formula, system, functional, remark, energy relative to AbC AbbA stacking [meV per unit cell], vertical distance between the nearest atomic planes of adjacent layers [Å], electrostatic potential of the top vacuum region relative to the bottom one [mV]
parallel bilayer of GaSe-type AlS on HfS2 with its upper layer shifted 1/6 of the cell's long diagonal from AbC CaaC stacking, "letters from the bottom, anions uppercase, strained to a common lattice, AbC AbbA reached at 1/3", r2SCAN+rVV10, not checked against measurements, 40.52, 3.468, 97.9